HSE06 hybrid DFT predicts that Zn on Si's site in 3C-SiC in F-43m (in its lowest form at each charge) (remark: not checked against measurements) has a change in defect formation energy at -1.5% volumetric strain under hydrostatic deformation, charge state -1, Fermi level at the VBM of 121 meV, a change in defect formation energy at +1.5% volumetric strain under hydrostatic deformation, charge state -1, Fermi level at the VBM of -122 meV, a change in defect formation energy at -2% biaxial strain in the (001) plane, most favorable orientation, charge state -1, Fermi level at the VBM of 74 meV, a change in defect formation energy at +2% biaxial strain in the (001) plane, most favorable orientation, charge state -1, Fermi level at the VBM of -404 meV, a change in defect formation energy at -1% strain under uniaxial stress along [110] for charge state -1, most favorable orientation, Fermi level at the VBM of -44 meV and a change in defect formation energy at +1% strain under uniaxial stress along [110] for charge state -1, most favorable orientation, Fermi level at the VBM of -119 meV.
HSE06 hybrid DFT gives the point defect Ag_Hf in ordered Hf0.5Zr0.5O2 in Pc (alloy with ordered site occupancies, energetically preferred defect structure taken separately for each charge) (remark: not checked against measurements) a change in defect formation energy at -1.5% volumetric strain under hydrostatic deformation, charge state -1, Fermi level at the VBM of 21 meV, a change in defect formation energy at +1.5% volumetric strain under hydrostatic deformation, charge state -1, Fermi level at the VBM of -28 meV, a change in defect formation energy at -2% biaxial strain in the (001) plane for charge state -1, with the Fermi level at the VBM of -152 meV, a change in defect formation energy at +2% biaxial strain in the (001) plane for charge state -1, with the Fermi level at the VBM of 84 meV, a formation energy relative to the unstrained crystal at -1% strain under [100] uniaxial stress, charge -1, Fermi energy at the valence band edge of -12 meV and a formation energy relative to the unstrained crystal at +1% strain under [100] uniaxial stress, charge -1, Fermi energy at the valence band edge of 8 meV.
HSE06 hybrid DFT gives the point defect Sr_Al in wurtzite aluminum nitride (lowest formation energy configuration for each q) (remark: not checked against measurements) a change in defect formation energy at -1.5% volumetric strain under hydrostatic deformation, charge state -1, Fermi level at the VBM of 336 meV, a change in defect formation energy at +1.5% volumetric strain under hydrostatic deformation, charge state -1, Fermi level at the VBM of -332 meV, a change in defect formation energy at -2% biaxial strain in the (001) plane for charge state -1, with the Fermi level at the VBM of 877 meV, a change in defect formation energy at +2% biaxial strain in the (001) plane for charge state -1, with the Fermi level at the VBM of -936 meV, a change in defect formation energy at -1% strain under uniaxial stress along [100] for charge state -1, most favorable orientation, Fermi level at the VBM of 161 meV and a change in defect formation energy at +1% strain under uniaxial stress along [100] for charge state -1, most favorable orientation, Fermi level at the VBM of -170 meV.
HSE06 hybrid DFT predicts that the point defect Zn_La in hexagonal lanthanum oxide in P-3m1 (lowest formation energy configuration for each q) (remark: not checked against measurements) has a change in defect formation energy at -1.5% volumetric strain under hydrostatic deformation, charge state -1, Fermi level at the VBM of -24 meV, a change in defect formation energy at +1.5% volumetric strain under hydrostatic deformation, charge state -1, Fermi level at the VBM of 2 meV, a change in defect formation energy at -2% biaxial strain in the (001) plane for charge state -1, with the Fermi level at the VBM of -318 meV, a change in defect formation energy at +2% biaxial strain in the (001) plane for charge state -1, with the Fermi level at the VBM of 80 meV, a formation energy relative to the unstrained crystal at -1% strain under [100] uniaxial stress, charge -1, Fermi energy at the valence band edge of -55 meV and a formation energy relative to the unstrained crystal at +1% strain under [100] uniaxial stress, charge -1, Fermi energy at the valence band edge of -5 meV.
RPBE gives the point defect Sc_Ni in fcc nickel (remark: this method missed its lab check) a ΔEf at a hydrostatic volume change ΔV/V0 = -1.5% of 134 meV, a ΔEf at a hydrostatic volume change ΔV/V0 = +1.5% of -130 meV, a strain-induced change in formation energy, (111) biaxial strain of -2% of 258 meV, a strain-induced change in formation energy, (111) biaxial strain of +2% of -242 meV, a ΔEf at -1% strain under uniaxial stress along [100] of 25 meV and a ΔEf at +1% strain under uniaxial stress along [100] of -26 meV.
HSE06 hybrid DFT predicts that the N_O-Al_In associate in c-indium oxide (lowest formation energy configuration for each q) (remark: the supercell may bias an open shell's anisotropy; not checked against measurements) has a change in defect formation energy at -1.5% volumetric strain under hydrostatic deformation, charge state +2, Fermi level at the VBM of -32 meV, a change in defect formation energy at +1.5% volumetric strain under hydrostatic deformation, charge state +2, Fermi level at the VBM of 21 meV, a change in defect formation energy at -2% biaxial strain in the (001) plane, most favorable orientation, charge state +2, Fermi level at the VBM of -213 meV, a change in defect formation energy at +2% biaxial strain in the (001) plane, most favorable orientation, charge state +2, Fermi level at the VBM of -42 meV, a change in defect formation energy at -1% strain under uniaxial stress along [110] for charge state +2, most favorable orientation, Fermi level at the VBM of -59 meV and a change in defect formation energy at +1% strain under uniaxial stress along [110] for charge state +2, most favorable orientation, Fermi level at the VBM of -56 meV.
HSE06 hybrid DFT predicts that the B_Ga-As_N associate in hexagonal gallium nitride (lowest formation energy configuration for each q) (remark: not checked against measurements) has a change in defect formation energy at -1.5% volumetric strain under hydrostatic deformation, charge state +2, Fermi level at the VBM of 147 meV, a change in defect formation energy at +1.5% volumetric strain under hydrostatic deformation, charge state +2, Fermi level at the VBM of -151 meV, a change in defect formation energy at -2% biaxial strain in the (001) plane for charge state +2, with the Fermi level at the VBM of 316 meV, a change in defect formation energy at +2% biaxial strain in the (001) plane for charge state +2, with the Fermi level at the VBM of -118 meV, a change in defect formation energy at -1% strain under uniaxial stress along [100] for charge state +2, most favorable orientation, Fermi level at the VBM of 57 meV and a change in defect formation energy at +1% strain under uniaxial stress along [100] for charge state +2, most favorable orientation, Fermi level at the VBM of -78 meV.
HSE06 hybrid DFT gives the point defect Cr_Al in sapphire (alumina) (lowest formation energy configuration for each q) (remark: the supercell may bias an open shell's anisotropy; not checked against measurements) a change in defect formation energy at -1.5% volumetric strain under hydrostatic deformation, charge state -1, Fermi level at the VBM of 188 meV, a change in defect formation energy at +1.5% volumetric strain under hydrostatic deformation, charge state -1, Fermi level at the VBM of -185 meV, a change in defect formation energy at -2% biaxial strain in the (001) plane for charge state -1, with the Fermi level at the VBM of 362 meV, a change in defect formation energy at +2% biaxial strain in the (001) plane for charge state -1, with the Fermi level at the VBM of -586 meV, a change in defect formation energy at -1% strain under uniaxial stress along [100] for charge state -1, most favorable orientation, Fermi level at the VBM of 36 meV and a change in defect formation energy at +1% strain under uniaxial stress along [100] for charge state -1, most favorable orientation, Fermi level at the VBM of -131 meV.
HSE06 hybrid DFT gives N on O's site in monoclinic ZrO2 in P21/c (in its lowest form at each charge) (remark: not checked against measurements) a change in defect formation energy at -1.5% volumetric strain under hydrostatic deformation, charge state -1, Fermi level at the VBM of 51 meV, a change in defect formation energy at +1.5% volumetric strain under hydrostatic deformation, charge state -1, Fermi level at the VBM of -28 meV, a change in defect formation energy at -2% biaxial strain in the (001) plane for charge state -1, with the Fermi level at the VBM of 193 meV, a change in defect formation energy at +2% biaxial strain in the (001) plane for charge state -1, with the Fermi level at the VBM of -109 meV, a formation energy relative to the unstrained crystal at -1% strain under [100] uniaxial stress, charge -1, Fermi energy at the valence band edge of 53 meV and a formation energy relative to the unstrained crystal at +1% strain under [100] uniaxial stress, charge -1, Fermi energy at the valence band edge of -49 meV.
HSE06 hybrid DFT predicts that the point defect Mn_Ga in IGZO in P2/m (ordered cation sublattice, most stable configuration taken separately for each charge state) (remark: the supercell may bias an open shell's anisotropy; not checked against measurements) has a change in defect formation energy at -1.5% volumetric strain under hydrostatic deformation, charge state 0 of 4 meV, a change in defect formation energy at +1.5% volumetric strain under hydrostatic deformation, charge state 0 of -5 meV, a formation energy at -2% (001) biaxial strain relative to the unstrained crystal, q = 0 of 172 meV, a formation energy at +2% (001) biaxial strain relative to the unstrained crystal, q = 0 of -144 meV, a change in defect formation energy at -1% strain under uniaxial stress along [100], charge state 0 of 20 meV and a change in defect formation energy at +1% strain under uniaxial stress along [100], charge state 0 of -22 meV.
DFT (PBEsol) gives the point defect Be_Ir in face-centered cubic iridium (remark: this method missed its lab check) a ΔEf at a hydrostatic volume change ΔV/V0 = -1.5% of -140 meV, a ΔEf at a hydrostatic volume change ΔV/V0 = +1.5% of 125 meV, a strain-induced change in formation energy, (111) biaxial strain of -2% of -335 meV, a strain-induced change in formation energy, (111) biaxial strain of +2% of 196 meV, a ΔEf at -1% strain under uniaxial stress along [100] of -45 meV and a ΔEf at +1% strain under uniaxial stress along [100] of 31 meV.
HSE06 hybrid DFT gives F on O's site next to a vacancy of Si in α-quartz SiO2 in P3221 (in its lowest form at each charge) (remark: the supercell may bias an open shell's anisotropy; not checked against measurements) a change in defect formation energy at -1.5% volumetric strain under hydrostatic deformation, charge state 0 of -1 meV, a change in defect formation energy at +1.5% volumetric strain under hydrostatic deformation, charge state 0 of -2 meV, a formation energy at -2% (001) biaxial strain relative to the unstrained crystal, q = 0 of 103 meV, a formation energy at +2% (001) biaxial strain relative to the unstrained crystal, q = 0 of -185 meV, a formation enthalpy change of the defect in charge state 0 with uniaxial loading along [100] to -1% strain, preferred orientation of -6 meV and a formation enthalpy change of the defect in charge state 0 with uniaxial loading along [100] to +1% strain, preferred orientation of -65 meV.
HSE06 hybrid DFT predicts that the point defect V_Si in diamond cubic silicon in Fd-3m (lowest formation energy configuration for each q) (remark: the spin is unsure) has a change in defect formation energy at -1.5% volumetric strain under hydrostatic deformation, charge state -1, Fermi level at the VBM of -220 meV, a change in defect formation energy at +1.5% volumetric strain under hydrostatic deformation, charge state -1, Fermi level at the VBM of 190 meV, a change in defect formation energy at -2% biaxial strain in the (001) plane, most favorable orientation, charge state -1, Fermi level at the VBM of -874 meV, a change in defect formation energy at +2% biaxial strain in the (001) plane, most favorable orientation, charge state -1, Fermi level at the VBM of -64 meV, a change in defect formation energy at -1% strain under uniaxial stress along [110] for charge state -1, most favorable orientation, Fermi level at the VBM of -320 meV and a change in defect formation energy at +1% strain under uniaxial stress along [110] for charge state -1, most favorable orientation, Fermi level at the VBM of -10 meV.
DFT (PBEsol) gives the point defect V_Ti in hcp titanium (remark: this method missed its lab check) a ΔEf at a hydrostatic volume change ΔV/V0 = -1.5% of -81 meV, a ΔEf at a hydrostatic volume change ΔV/V0 = +1.5% of 72 meV, a strain-induced change in formation energy, (001) biaxial strain of -2% of -105 meV, a strain-induced change in formation energy, (001) biaxial strain of +2% of 33 meV, a ΔEf at -1% strain under uniaxial stress along [100] of -8 meV and a ΔEf at +1% strain under uniaxial stress along [100] of 13 meV.
HSE06 hybrid DFT predicts that the Si_Hf-Mg_Hf associate in hafnium oxide in Pca2_1 (lowest formation energy configuration for each q) (remark: the supercell may bias an open shell's anisotropy; not checked against measurements) has a change in defect formation energy at -1.5% volumetric strain under hydrostatic deformation, charge state -3, Fermi level at the VBM of 136 meV, a change in defect formation energy at +1.5% volumetric strain under hydrostatic deformation, charge state -3, Fermi level at the VBM of -143 meV, a change in defect formation energy at -2% biaxial strain in the (001) plane for charge state -3, with the Fermi level at the VBM of 91 meV, a change in defect formation energy at +2% biaxial strain in the (001) plane for charge state -3, with the Fermi level at the VBM of -313 meV, a formation energy relative to the unstrained crystal at -1% strain under [100] uniaxial stress, charge -3, Fermi energy at the valence band edge of -24 meV and a formation energy relative to the unstrained crystal at +1% strain under [100] uniaxial stress, charge -3, Fermi energy at the valence band edge of 10 meV.
HSE06 hybrid DFT gives the point defect Cr_Mg in rock-salt magnesium oxide (lowest formation energy configuration for each q) (remark: the supercell may bias an open shell's anisotropy; not checked against measurements) a change in defect formation energy at -1.5% volumetric strain under hydrostatic deformation, charge state 0 of 47 meV, a change in defect formation energy at +1.5% volumetric strain under hydrostatic deformation, charge state 0 of -45 meV, a formation energy shift for q = 0 under -2% in-plane biaxial strain on (001), energetically preferred orientation of -61 meV, a formation energy shift for q = 0 under +2% in-plane biaxial strain on (001), energetically preferred orientation of -159 meV, a formation enthalpy change of the defect in charge state 0 with uniaxial loading along [110] to -1% strain, preferred orientation of -16 meV and a formation enthalpy change of the defect in charge state 0 with uniaxial loading along [110] to +1% strain, preferred orientation of -39 meV.
HSE06 hybrid DFT predicts that the point defect V_As in cubic gallium arsenide (lowest formation energy configuration for each q) has a change in defect formation energy at -1.5% volumetric strain under hydrostatic deformation, charge state +1, Fermi level at the VBM of -55 meV, a change in defect formation energy at +1.5% volumetric strain under hydrostatic deformation, charge state +1, Fermi level at the VBM of 39 meV, a change in defect formation energy at -2% biaxial strain in the (001) plane, most favorable orientation, charge state +1, Fermi level at the VBM of -143 meV, a change in defect formation energy at +2% biaxial strain in the (001) plane, most favorable orientation, charge state +1, Fermi level at the VBM of 119 meV, a change in defect formation energy at -1% strain under uniaxial stress along [110] for charge state +1, most favorable orientation, Fermi level at the VBM of -44 meV and a change in defect formation energy at +1% strain under uniaxial stress along [110] for charge state +1, most favorable orientation, Fermi level at the VBM of 14 meV.
HSE06 hybrid DFT gives N on O's site in cubic Y2O3 in Ia-3 (in its lowest form at each charge) (remark: the supercell may bias an open shell's anisotropy; not checked against measurements) a change in defect formation energy at -1.5% volumetric strain under hydrostatic deformation, charge state 0 of 41 meV, a change in defect formation energy at +1.5% volumetric strain under hydrostatic deformation, charge state 0 of -40 meV, a formation energy shift for q = 0 under -2% in-plane biaxial strain on (001), energetically preferred orientation of 1 meV, a formation energy shift for q = 0 under +2% in-plane biaxial strain on (001), energetically preferred orientation of -79 meV, a formation enthalpy change of the defect in charge state 0 with uniaxial loading along [110] to -1% strain, preferred orientation of -6 meV and a formation enthalpy change of the defect in charge state 0 with uniaxial loading along [110] to +1% strain, preferred orientation of -31 meV.
HSE06 hybrid DFT gives the point defect V_O in bromellite (beryllium oxide) (lowest formation energy configuration for each q) (remark: not checked against measurements) a change in defect formation energy at -1.5% volumetric strain under hydrostatic deformation, charge state +1, Fermi level at the VBM of 33 meV, a change in defect formation energy at +1.5% volumetric strain under hydrostatic deformation, charge state +1, Fermi level at the VBM of -40 meV, a change in defect formation energy at -2% biaxial strain in the (001) plane for charge state +1, with the Fermi level at the VBM of 69 meV, a change in defect formation energy at +2% biaxial strain in the (001) plane for charge state +1, with the Fermi level at the VBM of -19 meV, a formation energy relative to the unstrained crystal at -1% strain under [100] uniaxial stress, charge +1, Fermi energy at the valence band edge of 10 meV and a formation energy relative to the unstrained crystal at +1% strain under [100] uniaxial stress, charge +1, Fermi energy at the valence band edge of 0 meV.
DFT (PBEsol) gives In on Ru's site in hcp Ru in P63/mmc (remark: this method missed its lab check) a ΔEf at a hydrostatic volume change ΔV/V0 = -1.5% of 181 meV, a ΔEf at a hydrostatic volume change ΔV/V0 = +1.5% of -180 meV, a strain-induced change in formation energy, (001) biaxial strain of -2% of 257 meV, a strain-induced change in formation energy, (001) biaxial strain of +2% of -259 meV, a ΔEf at -1% strain under uniaxial stress along [100] of 44 meV and a ΔEf at +1% strain under uniaxial stress along [100] of -49 meV.
HSE06 hybrid DFT predicts that the point defect P_Zn in zincite (zinc oxide) (lowest formation energy configuration for each q) (remark: not checked against measurements) has a change in defect formation energy at -1.5% volumetric strain under hydrostatic deformation, charge state +3, Fermi level at the VBM of 155 meV, a change in defect formation energy at +1.5% volumetric strain under hydrostatic deformation, charge state +3, Fermi level at the VBM of -165 meV, a change in defect formation energy at -2% biaxial strain in the (001) plane for charge state +3, with the Fermi level at the VBM of 279 meV, a change in defect formation energy at +2% biaxial strain in the (001) plane for charge state +3, with the Fermi level at the VBM of -356 meV, a formation energy relative to the unstrained crystal at -1% strain under [100] uniaxial stress, charge +3, Fermi energy at the valence band edge of 93 meV and a formation energy relative to the unstrained crystal at +1% strain under [100] uniaxial stress, charge +3, Fermi energy at the valence band edge of 1 meV.
HSE06 hybrid DFT gives the point defect Sb_Si in sinoite (disilicon dinitride oxide) (lowest formation energy configuration for each q) (remark: the supercell may bias an open shell's anisotropy; not checked against measurements) a change in defect formation energy at -1.5% volumetric strain under hydrostatic deformation, charge state 0 of 140 meV, a change in defect formation energy at +1.5% volumetric strain under hydrostatic deformation, charge state 0 of -151 meV, a formation energy at -2% (001) biaxial strain relative to the unstrained crystal, q = 0 of 336 meV, a formation energy at +2% (001) biaxial strain relative to the unstrained crystal, q = 0 of -427 meV, a change in defect formation energy at -1% strain under uniaxial stress along [100], charge state 0 of 107 meV and a change in defect formation energy at +1% strain under uniaxial stress along [100], charge state 0 of -116 meV.
DFT (PBEsol) gives the point defect Ir_Ta in tantalum in Im-3m (remark: this method missed its lab check) a ΔEf at a hydrostatic volume change ΔV/V0 = -1.5% of -98 meV, a ΔEf at a hydrostatic volume change ΔV/V0 = +1.5% of 97 meV, a strain-induced change in formation energy, (110) biaxial strain of -2% of -123 meV, a strain-induced change in formation energy, (110) biaxial strain of +2% of 123 meV, a ΔEf at -1% strain under uniaxial stress along [100] of -17 meV and a ΔEf at +1% strain under uniaxial stress along [100] of 18 meV.
DFT (PBEsol) predicts that the point defect Cr_Ni in B31 nickel monosilicide (remark: not checked against measurements) has a ΔEf at a hydrostatic volume change ΔV/V0 = -1.5% of 51 meV, a ΔEf at a hydrostatic volume change ΔV/V0 = +1.5% of -51 meV, a strain-induced change in formation energy, (001) biaxial strain of -2% of -93 meV, a strain-induced change in formation energy, (001) biaxial strain of +2% of 17 meV, a ΔEf at -1% strain under uniaxial stress along [100] of 37 meV and a ΔEf at +1% strain under uniaxial stress along [100] of -40 meV.